Calculated properties

| crystal | space group | case | method | remark | result |
|---|---|---|---|---|---|
| HI on the (111) surface of molybdenum | - | - | rev-vdW-DF2 | - | shortest bond from adsorbate I to surface Mo 2.96 Å; I-H bond length within the adsorbate 1.75 Å |
| O vacancy in the near-interface region of crystalline monoclinic HfO2(001) on amorphous SiO2 | - | 2.6 Å into monoclinic HfO2 from interface 2, site bonded to 4 Hf | HISS | one site in one model; the same calculation in HSE06 missed its lab check | transition level above valence band of monoclinic HfO2 (+2/+1) 4.43 eV; transition level above valence band of monoclinic HfO2 (+1/0) 4.66 eV |
| reactant complex of the gas-phase ligand exchange MoOCl4 + SiH3N(CH3)2 → MoO(N(CH3)2)Cl3 + SiH3Cl | - | singlet state | ωB97X-D3(BJ) | - | Mo-Cl distance (bond that the reaction breaks) 2.30 Å; Mo-Cl Mayer bond order (bond that the reaction breaks) 1.04; Si-N distance (bond that the reaction breaks) 1.78 Å; Si-N Mayer bond order (bond that the reaction breaks) 0.90; Mo-N distance (bond that the reaction forms) 2.63 Å; Mo-N Mayer bond order (bond that the reaction forms) 0.24 |
| aqueous-phase scission of the silicon–oxygen bond in Si(OSiH3)2(OH)-OSiH3 (a molecular model for SiO2) by H2SO4 | - | 3 additional explicit water molecules, 1 M preassociated etchant, associative pathway | r²SCAN-D4/SMD//B3LYP-D4 | this method missed its lab check | Gibbs energy of the reactant complex relative to the separated reactants (25 °C) 22.3 kJ/mol; Gibbs energy of the first transition state relative to the separated reactants (Si-O forms and H transfer, 25 °C) 64.7 kJ/mol; Gibbs energy of the intermediate relative to the separated reactants (adduct, 25 °C) 70.1 kJ/mol; Gibbs energy of the product complex relative to the separated reactants (25 °C) 39.0 kJ/mol |
| isolated neutral Cr–Cu atom pair | - | lowest state found, referenced to the free atoms | scalar-relativistic r²SCAN | not checked against measurements | interaction energy (0.25 Å apart) 7558.7 eV; interaction energy (0.3 Å apart) 4876.5 eV; interaction energy (0.35 Å apart) 3323.7 eV; interaction energy (0.4 Å apart) 2364.0 eV; interaction energy (0.45 Å apart) 1646.1 eV; interaction energy (0.5 Å apart) 1150.3 eV |
| the gas-phase ion-pair formation e⁻ + Ru(EtCp)Et(CO) → Ru(EtCp)Et⁻ + CO⁺ + e⁻ | - | - | B2GP-PLYP-D3(BJ)//ωB97X-D3(BJ) | not checked against measurements | thermochemical threshold energy at 0 K 16.04 eV |
| electron-induced heterolytic cleavage RuH2Cl2 → RuH2Cl⁺ + Cl⁻ with isomerization of the cation in the gas phase | - | - | PBE0-D3(BJ)//ωB97X-D3(BJ) | not checked against measurements; a ground state's spin is unsure | thermochemical threshold energy at 0 K 8.44 eV |
| amorphous In-Ga-Zn-O (In:Ga:Zn = 1:1:4) | - | O atom (neighbours Zn at 1.99 Å (which has 3 O), In at 2.16 Å (5 O), Zn at 2.16 Å (4 O), In at 2.39 Å (6 O); 2.31 Å from the defect) at an O vacancy holding two H (charge +1; as two H on metals; the missing O was bonded to 2 In and 2 Zn; nearest metals Zn at 2.0 Å, In at 2.0 Å, Zn at 2.2 Å, In at 2.9 Å and Ga at 3.0 Å) | LAK on r²SCAN geometries | a learned potential made the glass; the structure isn't a minimum in HSE06; this form is never the stable one in HSE06 | net s spin on the atom (in its PAW sphere) 0.008 electrons; net p spin on the atom (in its PAW sphere) 0.160 electrons |
| gas-phase reaction SiH2(NEt2)2 + NH3 → SiH(NH2)(NEt2)2 + H2 | - | - | PBE0-D3(BJ) | - | reaction enthalpy at 298 K -52.6 kJ/mol; reaction entropy at 298 K and 1 bar -39 J/(mol K) |
| amorphous Ga-Zn oxide (Ga:Zn = 1:2) | - | Zn atom (bonded to 4 O; 3.41 Å from the defect) at an O vacancy (charge +2; the missing O was bonded to 2 Ga and 2 Zn; nearest metals Ga at 2.1 Å, Zn at 2.4 Å, Zn at 2.8 Å, Ga at 3.0 Å and Zn at 3.4 Å) | r2SCAN | such values missed their lab check; a learned potential made the glass; includes a lasting rearrangement of the glass | quadrupole coupling C_Q of ⁶⁷Zn 24.6 MHz; field-gradient asymmetry η 0.73 |
| the gas-phase reaction GaCl2(OtBu) → GaCl2(OH) + Me2C=CH2 | - | - | CCSD(T)//PBE0-D3(BJ) | not checked against measurements | reaction enthalpy at 298 K 61.2 kJ/mol |
| isolated TiO2(001) slab of 10 cation planes built from the α-PbO2-like Pbcn phase | - | bare slab, Miller indices for a 4.5 × 5.5 × 4.9 Å cell | LDA on r²SCAN+rVV10 geometries | not checked against measurements | surface energy (mean of both faces) 1.45 J/m²; magnitude of the difference between its faces' vacuum levels 0.00 eV |
| amorphous In-Ga-Zn-O (In:Ga:Zn = 1:3:6) | - | O atom (bonded to 1 Ga and 2 Zn; to 1 Ga and 3 Zn without the defect; 3.81 Å from the defect) at an O vacancy holding two H (charge 0; as two H on metals; the missing O was bonded to 1 In, 1 Ga and 2 Zn; nearest metals Ga at 1.8 Å, Zn at 1.8 Å, Zn at 2.5 Å, In at 2.9 Å and Zn at 3.5 Å) | r2SCAN | not checked against measurements; a learned potential made the glass; includes a lasting rearrangement of the glass; with the core hole its sign may differ | initial-state O 1s binding-energy shift (relative to its element's mean in the defect-free film) -0.32 eV; initial-state O 1s binding-energy shift (relative to the same atom without the defect) -0.87 eV |
| interstitial O at the Σ5 (210)[001] symmetric tilt grain boundary in NiAl with the CsCl structure | - | A = 0.73 nm² per solute | RPBE | not checked against measurements | Rice-Wang change in the work of separation per solute atom (negative if embrittling) (solute at its most stable site on either fracture surface) -1.36 eV |
| IrAl | Pm-3m, cubic | N_i migration, N2 atmosphere at 1 bar, treated as a dilute solid solution with no compound precipitation | RPBE + harmonic transition-state theory on rescaled r²SCAN geometries and vibrations | not checked against measurements; the real crystal is probably full of vacancies, unlike this ideal one | log10 of the permeability in atoms/(m s) (100 °C) -33.6; log10 of the permeability in atoms/(m s) (400 °C) -10.4; log10 of the permeability in atoms/(m s) (800 °C) 0.4 |
| Ti2Rh | I4/mmm, tetragonal | grain-boundary-free, perfectly rough surfaces (p = 0), orientationally averaged | r²SCAN + a Boltzmann size-effect model | not checked against measurements; its bulk resistivity comes from a calculation that missed its lab check | square-wire resistivity at 295 K (5 nm wide) 41.8 μΩ cm; square-wire resistivity at 295 K (10 nm wide) 26.0 μΩ cm; square-wire resistivity at 295 K (20 nm wide) 18.0 μΩ cm; square-wire resistivity at 295 K (50 nm wide) 13.3 μΩ cm |
| dissociation of TiClBr3 into TiClBr2 and Br in the gas phase | - | - | CCSD(T)//ωB97X-D3(BJ) | not checked against measurements; some of this molecule's thresholds have a large triples correction | bond dissociation energy at 0 K 3.33 eV |
| acid hydrolysis of the Si–Cl bond in SiCl2(OH)-Cl by aqueous H3O⁺ | - | 3 additional explicit water molecules, 1 M etchant, associative mechanism | LC-ωPBE-D3(BJ)/SMD//B3LYP-D4 | this method missed its lab check; probably too high, as the hydronium must stay beside the bond | Gibbs energy of the reactant complex relative to the separated reactants (25 °C) 32.7 kJ/mol; Gibbs energy of the first transition state relative to the separated reactants (Si-O forms, 25 °C) 74.6 kJ/mol; Gibbs energy of the first intermediate relative to the separated reactants (adduct, 25 °C) 72.5 kJ/mol; Gibbs energy of the second intermediate relative to the separated reactants (adduct, 25 °C) 66.1 kJ/mol; Gibbs energy of the third transition state relative to the separated reactants (Si-Cl breaks, 25 °C) 73.6 kJ/mol; Gibbs energy of the product complex relative to the separated reactants (25 °C) 33.4 kJ/mol |
| TiSi2 | Fddd, orthorhombic | vacancy-mediated Rh diffusion, substitutional on the Ti site, paired with V_Ti, lattice parameters a < b < c | PBEsol on r²SCAN geometries | the same calculation in r2SCAN missed its lab check; an upper bound | activation energy of diffusion at a fixed vacancy concentration 3.69 eV |
| clean Al(111) | - | Mo atom (in Cl4Mo; bonded to 4 Cl, and to 4 Al of the surface) of the adsorbed product of the step MoCl5 → MoCl4* + Cl*, θ = 0.91 nm⁻² | RPBE ΔSCF on r²SCAN+rVV10 geometries | its lab check passed, but had no case like this; its calibration, in a metal, may not carry over; the product may have lower forms; about the mean of a spin-split line; less sure for a transition metal in a compound | core-level Mo 3d5/2 binding energy (from the Fermi level, calibrated to one measured line) 227.78 eV |
| an isolated pair of neutral V and Hf atoms | - | lowest electronic state found, relative to the separate atoms | scalar-relativistic r²SCAN | not checked against measurements; r2SCAN's free V atom has a configuration that isn't the lowest in CCSD(T); lacks spin-orbit coupling, which matters here | interaction energy (1 Å apart) 122.9 eV; interaction energy (1.1 Å apart) 74.14 eV; interaction energy (1.2 Å apart) 44.26 eV; interaction energy (1.3 Å apart) 25.70 eV; interaction energy (1.4 Å apart) 14.29 eV; interaction energy (1.5 Å apart) 7.286 eV |
| cubic BAs | F-43m, cubic | F_i, -1 charge state, 1 × 10²⁰ defects per cm³, excluding phonon scattering by free carriers | r²SCAN + T-matrix and Boltzmann transport | this method missed its lab check on dopants that give free carriers | mean phonon-defect scattering rate from the force-constant change alone (1.5 THz) 0.12 ns⁻¹; mean phonon-defect scattering rate from the force-constant change alone (2 THz) 0.38 ns⁻¹; mean phonon-defect scattering rate from the force-constant change alone (3 THz) 1.9 ns⁻¹; mean phonon-defect scattering rate from the force-constant change alone (4 THz) 8.9 ns⁻¹; mean phonon-defect scattering rate from the force-constant change alone (6 THz) 18 ns⁻¹; mean phonon-defect scattering rate from the force-constant change alone (8 THz) 13 ns⁻¹ |
| F-covered Si(111) with one adatom bound to each topmost Si | - | etch step (*Si)SiF3 + HCl(g) → *SiH + SiClF3(g) (HCl breaking the last Si-Si back bond; once the site has reacted with 2 F2), 1.15 nm² slab model | RPBE//r²SCAN+rVV10 | not checked against measurements; an adsorbed atom starts beneath the surface; may include the relief of strain in an etched pit; other bonds change too | reaction energy (from the separated reactants to the adsorbed products, before desorption) -1.06 eV |
| bond-breaking step that turns adsorbed CH2CHCH into adsorbed CHCHCH plus hydrogen adatom on Al/Co-terminated CoAl(110) | - | - | optB88-vdW//rev-vdW-DF2 | the same calculation in rev-vdW-DF2 missed its lab check | activation barrier from the adsorbed reactant 0.43 eV |
| an O vacancy near the interface of amorphous Al2O3 on amorphous InGaZnO4 | - | 6.6 Å into the amorphous InGaZnO4 from interface 2, at a site bonded to 2 Ga + 1 In + 1 Zn | HSE06 | one site in one model; the glass itself may hold the carrier; includes a wider rearrangement of the stack; not converged with the cell's size; a lower structure may be missing; this method missed its lab check | transition level above valence band of amorphous InGaZnO4 (+2/0) 2.50 eV; transition level below conduction band of amorphous InGaZnO4 (+2/0) 0.12 eV; transition level above valence band of amorphous Al2O3 (+2/0) 2.44 eV; transition level below conduction band of amorphous Al2O3 (+2/0) 3.00 eV |
| 4H-SiC | - | Al_Si, 4H polytype, -1 charge state, Si site with 4 C neighbors at 1.89–1.90 Å | r2SCAN | such values missed their lab check; the frozen core may make Si's shifts 10 to 20% too large | initial-state Si 2p binding-energy shift from the perfect crystal (mean over 11 atoms 3.1 Å from the defect's centre) -0.48 eV |
| InGaZnO4 | P2/m, monoclinic | V_O, cations ordered, O site, first shell of 1 Ga + 3 In with mean distance 2.15 Å, m_tot = 0 μB at q = +2 and 1 μB at q = +1, metastable (not lowest-energy) state at q = +1 | r2SCAN | one charge is never the lowest (negative U); one charge would lose its carrier to a band; such barriers missed their lab check, and real ones can be far lower | classical capture barrier from the configuration-coordinate curves (hole capture at charge +1) 0.26 eV |
| amorphous Al2O3 with 7.2 OH per 100 Å² of surface | - | reaction O-H* + Hf(MeCp)2Me(OMe) → O-Hf(MeCp)2(OMe)* + CH4 (Hf(MeCp)2Me(OMe) = methoxo(methyl)bis(methylcyclopentadienyl)hafnium), 10 Pa gas pressure, 2.22 nm² cell | transition-state theory on optB88-vdW//r²SCAN+rVV10 | not checked against measurements; one patch of a glass that a learned potential made; the slab has a lower form | Arrhenius activation energy of desorption of the gaseous product (250 °C) 0.23 eV; log10 of the rate constant of desorption of the gaseous product in s⁻¹ (250 °C) 11.4 |
| single Cu adatom on the W_0.75In_0.25 top layer of W(110) | - | - | RPBE | not checked against measurements; the added element's arrangement is assumed | hopping diffusion barrier in the easiest direction 0.687 eV |
| interstitial F at the coincidence interface of Si-terminated CoSi2(111) with Ti(0001) | - | most stable site, one solute atom per 0.86 nm², matched at 7:12 surface cells, rotated by 10.9°, Ti strained by -2.2% and -2.2% | r2SCAN | an idealized interface, with no sites tried inside the Ti; the partner has distorted; the host has moments that may be an artifact; the interface was relaxed in a higher electronic state | shortest F-Ti distance from the solute 2.21 Å; Hirshfeld magnetic moment of the F solute 0.01 μB; Voronoi volume of the F solute 11.5 Å³ |
| gas-phase reaction SnH3(NHtBu) → SnH3(NH2) + Me2C=CH2 | - | - | CCSD(T)//PBE0-D3(BJ) | not checked against measurements | reaction enthalpy at 298 K 63.5 kJ/mol |
| gas-phase dissociation Rh(EtCp)(cod) → Rh(cod) + EtCp | - | cod: 1,5-cyclooctadiene | B2GP-PLYP-D3(BJ)//ωB97X-D3(BJ) | not checked against measurements | bond dissociation energy at 0 K 4.35 eV |